DFT results

β-Si₃N₄(101̄0) (4.5 NH₂ nm⁻², 4.5 NH nm⁻²) covered with 4.5 nm⁻² of adsorbed HF (cell area 1.32 nm²) was studied in r2SCAN+rVV10, where its broken backbonds per supercell equals 0. Within r2SCAN+rVV10, niobium (110) surface, bare before adsorption, with 4.3 × 10¹⁴ F atoms/cm² adsorbed (cell area 0.92 nm²) is found to have a broken backbonds per supercell of 0. Within r2SCAN+rVV10, the H-capped Ge(100)-(2×1) dimer surface, one H per dimer atom, after Cl substitution of 0.8 H per square nanometre (cell area 1.28 nm²) is found to have a broken backbonds per supercell of 0.